[scalar-relativistic r2SCAN] Ar + Zn system (two neutral atoms in free space), lowest electronic state found, classical scattering by the repulsive part of the potential, by centre-of-mass energy (remark: not checked against measurements): diffusion cross-section Q⁽¹⁾ at E = 100 eV = 3.37 Å², diffusion cross-section Q⁽¹⁾ at E = 300 eV = 1.93 Å², diffusion cross-section Q⁽¹⁾ at E = 1000 eV = 1.01 Å², diffusion cross-section Q⁽¹⁾ at E = 3000 eV = 0.488 Å²
[scalar-relativistic CCSD(T)] K + Lu system (two neutral atoms in free space), lowest electronic state found, classical scattering by the repulsive part of the potential, by centre-of-mass energy (remark: not checked against measurements): diffusion cross-section Q⁽¹⁾ at E = 100 eV = 4.36 Å², diffusion cross-section Q⁽¹⁾ at E = 300 eV = 2.60 Å², diffusion cross-section Q⁽¹⁾ at E = 1000 eV = 1.39 Å²
[scalar-relativistic MP2] an isolated pair of neutral Ru and Ir atoms, lowest electronic state found, classical scattering by the repulsive part of the potential, by centre-of-mass energy (remark: not checked against measurements; far from CCSD(T), as second order isn't enough): diffusion cross-section Q⁽¹⁾ at E = 100 eV = 4.82 Å²
[scalar-relativistic ωB97M-V] an isolated pair of neutral Na atoms, lowest electronic state found, classical scattering by the repulsive part of the potential, by centre-of-mass energy (remark: not checked against measurements): diffusion cross-section Q⁽¹⁾ at E = 100 eV = 2.30 Å², diffusion cross-section Q⁽¹⁾ at E = 300 eV = 1.17 Å², diffusion cross-section Q⁽¹⁾ at E = 1000 eV = 0.468 Å², diffusion cross-section Q⁽¹⁾ at E = 3000 eV = 0.186 Å²